Calculated properties

When C diffusion along the fcc-Ir (001) Σ5 twist grain boundary is calculated with DFT-r2SCAN (remark: this method missed its lab check), the sum of migration energy along [310] and any defect formation energy is 1.23 eV, the sum of migration energy along [1̄30] and any defect formation energy is 1.23 eV, the activation energy in the easiest direction minus the bulk value is -0.32 eV and the minimum Qgb plus segregation energy, relative to lattice diffusion is -1.53 eV.
We ran RPBE on Al diffusion along the (20-21)[1-210] symmetric tilt grain boundary in hcp Ru (remark: the same calculation in r2SCAN missed its lab check) and found that its sum of migration energy along [12̄10] and any defect formation energy is 2.82 eV, its sum of migration energy along [101̄4̄] and any defect formation energy is 4.17 eV, its activation energy in the easiest direction minus the bulk value is -1.62 eV and its minimum Qgb plus segregation energy, relative to lattice diffusion is -2.19 eV.
When grain-boundary diffusion of C in the bcc Mo Σ13 (431)[1̄11] symmetric tilt boundary is calculated with DFT-r2SCAN (remark: this method missed its lab check), the sum of migration energy along [1̄11] and any defect formation energy is 0.63 eV, the sum of migration energy along [25̄7] and any defect formation energy is 1.71 eV, the activation energy in the easiest direction minus the bulk value is -0.69 eV and the minimum Qgb plus segregation energy, relative to lattice diffusion is -2.46 eV.
When Sn diffusion along the Σ5 (210)[001] symmetric tilt grain boundary in fcc Rh is calculated with DFT-r2SCAN (remark: this method missed its lab check), the sum of migration energy along [001] and any defect formation energy is 2.01 eV, the sum of migration energy along [12̄0] and any defect formation energy is 2.49 eV, the activation energy in the easiest direction minus the bulk value is -1.41 eV and the minimum Qgb plus segregation energy, relative to lattice diffusion is -2.00 eV.
When migration of carbon in the plane of the coincidence interface between Ir(111) and the Ti-terminated (111) face of TiN (16:13 lattice match, 13.9° rotation, strains of 0.8% and 0.8% in TiN) is calculated with DFT-PBEsol (remark: the same calculation in r2SCAN missed its lab check; an idealized interface; metastable, as the host can rebuild around the defect), the sum of migration energy along [1̄01] and any defect formation energy is 2.71 eV, the sum of migration energy along [12̄1] and any defect formation energy is 2.71 eV, the activation energy in the easiest direction minus the bulk value is 0.97 eV and the minimum Qgb plus segregation energy, relative to lattice diffusion is -1.22 eV.
We ran DFT-r2SCAN on Au grain-boundary self-diffusion along the Σ9(114)[11̄0] symmetric tilt boundary of fcc Au (remark: this method missed its lab check) and found that its sum of migration energy along [11̄0] and any defect formation energy is 0.60 eV and its sum of migration energy along [221̄] and any defect formation energy is 0.76 eV.
When B lattice diffusion in face-centred cubic Cu is calculated with RPBE (remark: the same calculation in r2SCAN missed its lab check), the Q (formation + migration) is 0.88 eV.
We ran RPBE on O diffusion along the coincidence interface of Ir(111) with Ta-terminated WC-type TaN(0001) (matched at 16:13 surface cells, rotated by 13.9°, TaN strained by 2.7% and 2.7%) (remark: the same calculation in r2SCAN missed its lab check; an idealized interface) and found that its sum of migration energy along [1̄01] and any defect formation energy is 2.60 eV, its sum of migration energy along [12̄1] and any defect formation energy is 2.60 eV, its activation energy in the easiest direction minus the bulk value is -0.03 eV and its minimum Qgb plus segregation energy, relative to lattice diffusion is -4.29 eV.